First-principles data

| formula | space group | system | functional | remark | result |
|---|---|---|---|---|---|
| AlScGaN<sub>3</sub>(110) surface | I4mm, No. 107 | d<sub>slab</sub> = 8.6 Å | PET-MAD-S 1.6 (machine-learned potential) | - | specific surface energy 1.2 J/m2 |
| Hf<sub>3</sub>ZrSe<sub>8</sub> | P2/m, No. 10 | 2D form, 2L | PBE+D3(BJ) | - | electron affinity 5.1 eV |
| ScGe2SbS5 | P3m1 | - | DFT-LDA | doubtful: it includes the strain energy of another functional's geometry | E<sub>f</sub> -0.8 eV atom⁻¹ |
| Fe<sub>2</sub>SSe | P4mm, No. 99 | - | PBE+D3(BJ) | doubtful | D(E) averaged from about 0.2 eV below to about 0.2 eV above E<sub>F</sub> 0.624 states/eV per atom; mean Fermi velocity ⟨v<sub>F</sub>⟩ 2.757 10⁵ m/s; Voigt–Reuss–Hill shear modulus 29.92 GPa; E<sub>Hill</sub> 75.02 GPa; elastic stiffness coefficient c<sub>11</sub> 135.6 GPa; elastic stiffness coefficient c<sub>12</sub> 79.49 GPa |
| Ni<sub>4</sub>SiGe<sub>3</sub> | Pm, No. 6 | - | DFT (PBEsol) | doubtful: it includes the strain energy of another functional's geometry | energy relative to the composition-weighted average of NiGe and NiSi in their Pnma forms 6.195 meV per atom |
| CoNiSi4 | P4/mmm | - | DFT (PBE) | - | atomic volume 13 Å³ per atom |
| ScCu<sub>3</sub>In<sub>2</sub>O<sub>6</sub> | C2/m, No. 12 | - | DFT (PBEsol) | doubtful | direction-averaged hole mass m<sub>h</sub> (harmonic mean) 2.737 m0 |
| LiOH | P4/nmm, No. 129 | neutral H interstitial (H<sub>i</sub>), 48-atom supercell, referenced to the pure elements | optB86b-vdW | doubtful: it includes the strain energy of another functional's geometry | formation energy 2.6 eV |
| Si<sub>3</sub>Ge(010) surface | Imm2, No. 44 | H-capped slab of thickness 12.9 Å | SevenNet-0 (machine-learned potential) | - | surface energy referenced to the bulk and molecular H<sub>2</sub> 0.009 J/m2 |
| Hf<sub>2</sub>CSi | Pmc2<sub>1</sub>, No. 26 | - | r2SCAN+D3(BJ) | doubtful: it includes the strain energy of another functional's geometry | E<sub>f</sub> -0.5 eV atom⁻¹ |
| β-MoGe<sub>2</sub> | - | neutral C interstitial (C<sub>i</sub>), supercell of 27 atoms, under germanium-rich conditions | DFT (PBEsol) | doubtful: it includes the strain energy of another functional's geometry | formation energy 3.2 eV |
| CdO(001) surface | P4<sub>2</sub>/mnm, No. 136 | d<sub>slab</sub> = 7.2 Å | HSEsol | - | ionization potential 6.6 eV |